tetragonal CuNpPO [P4/nmm]
functional: OFR2
density of states within about 0.2 eV of the Fermi level: 0.801 states/eV per atom
spin polarisation near the Fermi level: 93.50 %
largest spin moment on one atom: 3.147 μB

C6H14N2 [P21/c], +0.75% biaxial strain in the (001) plane
functional: r2SCAN+D3(BJ)
calculated smallest direct gap: 4.955 eV

hexagonal GaNb4C3 [P6_3/mmc]
functional: r²SCAN
volume: 12.9 Å³ per atom

rhombohedral SnZrMg2O6 [R3]
functional: HSE06
calculated band gap: 5.90 eV

orthorhombic SnSb2Se2Te2 [Imm2]
functional: r²SCAN
formation energy: -0.14 eV per atom

monoclinic GaAl3Sr2Se8 [Pm]
functional: vdW-DF-C09
calculated band gap: 2.87 eV

WS2 (tungsten disulphide), 2D sheet, under an in-plane biaxial strain of +0.5%
functional: WC
electron affinity: 3.81 eV

MgCuSn2Sb4 [I-4]
functional: PET-OMAD-S (machine-learned potential)
formation energy: 0.03 eV per atom

tetragonal HgI (mercury(I) iodide) [I4/mmm]
functional: GW (G0W0@HSE06)
calculated smallest direct gap: 3.385 eV

monoclinic NiIr2PtGe4 [Pm]
functional: r²SCAN
density: 12.55 g/cm³
mean distance to the nearest neighbour: 2.447 Å
lattice constant a: 5.439 Å
lattice constant b: 3.640 Å
lattice constant c: 6.206 Å
β of the conventional cell: 90.28 °

tetragonal NbNaCs2OF5 [I4mm], under uniaxial strain of +0.5% in the [110] direction
functional: PBEsol+DMFT
largest lasting moment of a d shell in the paramagnet: 0.976 μB
largest instantaneous moment of a d shell: 1.471 μB

monoclinic GaMg [C2/m], uniaxially strained by +1.6% along [001], zero transverse strain
functional: PBEsol
density of states within about 0.2 eV of the Fermi level: 0.389 states/eV per atom
mean Fermi velocity: 10.56 10⁵ m/s
energy relative to the unstrained cell: 1.242 meV/atom
uniaxial stress, positive in tension: 1.524 GPa